First-principles data

Formula & Symmetry & Method & Result \\
\hline
Ni₃Sc₂ & Cmce, No. 64 & DFT-r2SCAN & rms Fermi velocity 2.59 10⁵ m/s; a-axis plasma frequency 2.58 eV; plasma frequency ωp along b 2.72 eV; Drude plasma frequency for E ∥ c 2.59 eV \\
Zn₃Rh₄Sb & I4/mmm, No. 139 & DFT-r2SCAN & rms Fermi velocity 8.28 10⁵ m/s; a-axis plasma frequency 4.60 eV; plasma frequency ωp along b 4.60 eV; Drude plasma frequency for E ∥ c 4.60 eV \\
Y6MgNi2 & Immm & DFT-r2SCAN & rms Fermi velocity 1.49 10⁵ m/s; a-axis plasma frequency 1.66 eV; plasma frequency ωp along b 1.54 eV; Drude plasma frequency for E ∥ c 1.53 eV \\
WC-type vanadium nitride & - & DFT-r2SCAN & rms Fermi velocity 2.99 10⁵ m/s; a-axis plasma frequency 1.69 eV; plasma frequency ωp along b 1.69 eV; Drude plasma frequency for E ∥ c 1.49 eV \\
NiLaSi₂ & Cmcm, No. 63 & DFT-r2SCAN & rms Fermi velocity 5.44 10⁵ m/s; a-axis plasma frequency 4.51 eV; plasma frequency ωp along b 3.29 eV; Drude plasma frequency for E ∥ c 4.91 eV \\
ZnCu₄Pt₃ & Immm, No. 71 & DFT-r2SCAN & rms Fermi velocity 6.18 10⁵ m/s; a-axis plasma frequency 5.68 eV; plasma frequency ωp along b 4.46 eV; Drude plasma frequency for E ∥ c 4.82 eV \\
ZrRu2Au & P4/mmm & DFT-r2SCAN & rms Fermi velocity 4.84 10⁵ m/s; a-axis plasma frequency 5.92 eV; plasma frequency ωp along b 5.92 eV; Drude plasma frequency for E ∥ c 5.13 eV \\
A15 GaNb₃ & Pm-3n, No. 223 & DFT-r2SCAN & rms Fermi velocity 2.97 10⁵ m/s; a-axis plasma frequency 4.58 eV; plasma frequency ωp along b 4.58 eV; Drude plasma frequency for E ∥ c 4.58 eV \\
TlCd₃Mg₆ & P2₁/m, No. 11 & DFT-r2SCAN & rms Fermi velocity 8.44 10⁵ m/s; a-axis plasma frequency 5.03 eV; plasma frequency ωp along b 5.29 eV; Drude plasma frequency for E ∥ c 5.26 eV \\
Ti3Sb & Pm-3n & DFT-r2SCAN & rms Fermi velocity 3.18 10⁵ m/s; a-axis plasma frequency 2.90 eV; plasma frequency ωp along b 2.90 eV; Drude plasma frequency for E ∥ c 2.90 eV \\
SnCuCa & P6₃/mmc, No. 194 & DFT-r2SCAN & rms Fermi velocity 6.82 10⁵ m/s; a-axis plasma frequency 4.31 eV; plasma frequency ωp along b 4.31 eV; Drude plasma frequency for E ∥ c 6.61 eV \\
A15 Nb3Sn & Pm-3n & DFT-r2SCAN & rms Fermi velocity 2.59 10⁵ m/s; a-axis plasma frequency 3.55 eV; plasma frequency ωp along b 3.55 eV; Drude plasma frequency for E ∥ c 3.55 eV \\
TaMgN₂ & I4₁/amd, No. 141 & DFT-r2SCAN & rms Fermi velocity 7.67 10⁵ m/s; a-axis plasma frequency 6.47 eV; plasma frequency ωp along b 6.47 eV; Drude plasma frequency for E ∥ c 2.83 eV \\
Li3Sr3Zn & Imm2 & DFT-r2SCAN & rms Fermi velocity 4.74 10⁵ m/s; a-axis plasma frequency 3.11 eV; plasma frequency ωp along b 3.74 eV; Drude plasma frequency for E ∥ c 3.35 eV \\
Nb₃MgN₄ & Cmmm, No. 65 & DFT-r2SCAN & rms Fermi velocity 6.20 10⁵ m/s; a-axis plasma frequency 4.59 eV; plasma frequency ωp along b 4.71 eV; Drude plasma frequency for E ∥ c 6.86 eV \\
SnAlV₄ & Cmmm, No. 65 & DFT-r2SCAN & rms Fermi velocity 1.72 10⁵ m/s; a-axis plasma frequency 2.42 eV; plasma frequency ωp along b 0.69 eV; Drude plasma frequency for E ∥ c 2.60 eV \\
ordered Mg₃In₀.₅Ga₁.₅ & P2₁/m, No. 11 & DFT-r2SCAN & rms Fermi velocity 8.72 10⁵ m/s; a-axis plasma frequency 6.01 eV; plasma frequency ωp along b 6.31 eV; Drude plasma frequency for E ∥ c 5.42 eV \\
Pd₄Ni₃ & R-3m, No. 166 & DFT-r2SCAN & rms Fermi velocity 6.02 10⁵ m/s; a-axis plasma frequency 6.37 eV; plasma frequency ωp along b 6.37 eV; Drude plasma frequency for E ∥ c 2.21 eV \\
Ti3Nb & Fm-3m & DFT-r2SCAN & rms Fermi velocity 3.26 10⁵ m/s; a-axis plasma frequency 3.85 eV; plasma frequency ωp along b 3.85 eV; Drude plasma frequency for E ∥ c 3.85 eV \\
TaSi & Pnma, No. 62 & DFT-r2SCAN & rms Fermi velocity 5.69 10⁵ m/s; a-axis plasma frequency 4.48 eV; plasma frequency ωp along b 6.20 eV; Drude plasma frequency for E ∥ c 4.40 eV \\
Au₃Sr₂Sb & Fmmm, No. 69 & DFT-r2SCAN & rms Fermi velocity 5.48 10⁵ m/s; a-axis plasma frequency 0.91 eV; plasma frequency ωp along b 3.76 eV; Drude plasma frequency for E ∥ c 3.93 eV \\
tetragonal pentatungsten trisilicide & - & DFT-r2SCAN & rms Fermi velocity 4.02 10⁵ m/s; a-axis plasma frequency 3.73 eV; plasma frequency ωp along b 3.73 eV; Drude plasma frequency for E ∥ c 3.43 eV \\
AlOs₅Hf₄ & P4/mmm, No. 123 & DFT-r2SCAN & rms Fermi velocity 8.19 10⁵ m/s; a-axis plasma frequency 4.75 eV; plasma frequency ωp along b 4.75 eV; Drude plasma frequency for E ∥ c 3.19 eV \\
zirconium monosulfide & P4/nmm, No. 129 & DFT-r2SCAN & rms Fermi velocity 6.13 10⁵ m/s \\
GaNi₂Y₂ & Immm, No. 71 & DFT-r2SCAN & rms Fermi velocity 4.34 10⁵ m/s \\
ZnTi₂N & Cmcm, No. 63 & DFT-r2SCAN & rms Fermi velocity 2.87 10⁵ m/s; a-axis plasma frequency 3.71 eV; plasma frequency ωp along b 2.42 eV; Drude plasma frequency for E ∥ c 2.62 eV \\
Heusler Pd2HfSn & Fm-3m & DFT-r2SCAN & rms Fermi velocity 6.03 10⁵ m/s \\
Ta5Ge3 & I4/mcm & DFT-r2SCAN & rms Fermi velocity 3.02 10⁵ m/s; a-axis plasma frequency 2.20 eV; plasma frequency ωp along b 2.20 eV; Drude plasma frequency for E ∥ c 2.81 eV \\
Ni₃Ti₄ & R-3, No. 148 & DFT-r2SCAN & rms Fermi velocity 1.71 10⁵ m/s; a-axis plasma frequency 1.66 eV; plasma frequency ωp along b 1.66 eV; Drude plasma frequency for E ∥ c 2.72 eV \\
NbPt2 & Immm & DFT-r2SCAN & rms Fermi velocity 6.75 10⁵ m/s; a-axis plasma frequency 8.42 eV; plasma frequency ωp along b 5.92 eV; Drude plasma frequency for E ∥ c 3.78 eV \\
In₄NiCa & Cmcm, No. 63 & DFT-r2SCAN & rms Fermi velocity 8.12 10⁵ m/s; a-axis plasma frequency 5.93 eV; plasma frequency ωp along b 4.05 eV; Drude plasma frequency for E ∥ c 5.00 eV \\
Hf₃YN₄ & Cmmm, No. 65 & DFT-r2SCAN & rms Fermi velocity 9.67 10⁵ m/s; a-axis plasma frequency 7.44 eV; plasma frequency ωp along b 7.12 eV; Drude plasma frequency for E ∥ c 6.97 eV \\